According to r²SCAN, ordered Hf0.5Ti1.5P (space group #107) has a C33 of 324.7 GPa, a C44 of 85.35 GPa, a Poisson's ratio (Voigt–Reuss–Hill average) of 0.268, a longitudinal acoustic velocity (polycrystalline average) of 6.378 km/s, an aggregate shear-wave velocity V_S of 3.594 km/s and a Debye temperature from elastic wave velocities of 478.5 K.